{"compound": "chalcopyrite MgSiN2", "system": "under uniaxial strain of +1.6% in the [001] direction", "method": "DFT (PBEsol)", "volume [Å^3/atom]": 10.6}
{"compound": "ZrNbCN", "space_group": "P4/mmm", "method": "PET-OMAD-S (machine-learned potential)", "bulk modulus B0 [GPa]": 258}
{"compound": "intermetallic Ag2CoSn", "space_group": "P4/nmm", "method": "DFT (PBEsol)", "enthalpy of formation [eV per atom]": 0.06}
{"compound": "Sn2Si3C5", "space_group": "R3m", "method": "DFT (PBEsol)", "enthalpy of formation [eV per atom]": 0.29}
{"compound": "CaAsO3", "space_group": "Fm-3m", "method": "AM05", "volume [Å^3/atom]": 11.7}
{"compound": "LuAgF4", "space_group": "R-3m", "method": "SevenNet-0 (machine-learned potential)", "C44 [GPa]": 11.09}
{"compound": "Ge5SiN8", "space_group": "F-43m", "system": "uniaxially strained by +4.5% along [111], zero transverse strain", "method": "PBE+D3(BJ)", "computed bandgap [eV]": 1.61}
{"compound": "lead cadmium tin telluride Pb3CdSn2Te6", "space_group": "Amm2", "system": "under biaxial strain of -2% in the (100) plane", "method": "MACE-MPA-0 (machine-learned potential)", "elastic strain energy [meV/atom]": 8.507, "half-trace of the in-plane stress tensor (compression negative) [GPa]": -2.163}
{"compound": "Hf6CN5", "space_group": "C2/m", "system": "under uniaxial strain of -1.6% in the [100] direction", "method": "DFT (PBE)", "volume [Å^3/atom]": 11.7}
{"compound": "hcp Mg", "space_group": "P63/mmc", "system": "-2% biaxial strain in the (0001) plane", "method": "DFT (PBE)", "lowest optical phonon frequency at Γ (imaginary shown as negative) [cm-1]": 149.1}
{"compound": "PtTlCsCl3Br3", "space_group": "R3m", "method": "r2SCAN meta-GGA", "remark": "without LO-TO splitting", "maximum zone-center phonon frequency (no LO-TO splitting) [cm-1]": 314}
{"compound": "scandium strontium vanadium oxide ScSr2VO6", "space_group": "P4/mmm", "system": "under an applied pressure of 4 GPa", "method": "CHGNet 0.3.0 (machine-learned potential)", "volume [Å^3/atom]": 12.4}
{"compound": "calcium zirconium titanium oxide Ca2ZrTiO6", "space_group": "Fm-3m", "method": "rigid-ion Morse (force field)", "relative energy E_rel (reference: P4/mmm structure) [meV/atom]": -12.70}
{"compound": "S2SiO6", "space_group": "P21/c", "method": "SevenNet-l3i5 (machine-learned potential)", "lowest optical phonon frequency at Γ (imaginary shown as negative) [cm-1]": 81.14}
{"compound": "L10 NiPt", "space_group": "P4/mmm", "system": "spins ferromagnetic", "method": "r2SCAN meta-GGA", "magnetic moment per atom [Bohr magnetons per atom]": 0.61, "measured": "NiPt (disordered, Fm-3m): saturation moment per atom 0.25 μB (disordered, vibrating sample magnetometer)"}
{"compound": "barium zirconium titanium oxide Ba2ZrTiO6", "space_group": "Fm-3m", "system": "input cell with Fm-3m symmetry", "method": "DFT (PBEsol)", "lowest optical phonon frequency at Γ (imaginary shown as negative) [cm-1]": 119.1, "mean electronic dielectric constant ε∞": 5.700, "direction-averaged n(0)": 2.388, "birefringence (ne − no)": 0.000}